First-principles data

Bi3LaO4S2 (Amm2) by PBEsol => enthalpy of formation -1.6 eV/atom
NaBi5S8 (C2/m) by r²SCAN+rVV10 => volume 26 A^3/atom
Be2P2S6 (C2/m) by r²SCAN+rVV10 => crystallographic density D_x 2.54 g/cm3, formation energy with respect to competing phases 141 meV per atom, E_coh per atom 3.82 eV/atom
WB2O6 (C2) by HSE06 => computed bandgap energy 4.0 eV